First-principles data

We ran r²SCAN on the barium rhenium oxide Ba₂ReO₅ [Pnma] and found that its d_NN(Re–O) is 1.81 Å and its d_NN(Ba–O) is 2.64 Å.

When C₈H₁₂N₂O₄ [P1̄] is calculated with r2SCAN+rVV10, the d_NN(H–O) is 1.02 Å, the d_NN(C–H) is 1.08 Å, the d_NN(C–O) is 1.22 Å and the d_NN(C–N) is 1.33 Å.

When RbAgCdTe2 [I-4m2] is calculated with r2SCAN+rVV10, the d_NN(Ag–Te) is 2.89 Å, the d_NN(Cd–Te) is 2.89 Å and the d_NN(Rb–Te) is 3.80 Å.

When GeNbTe₄ [Cmc2₁] is calculated with r2SCAN+rVV10, the d_NN(Ge–Te) is 2.68 Å, the d_NN(Ge–Nb) is 2.77 Å and the d_NN(Nb–Te) is 2.85 Å.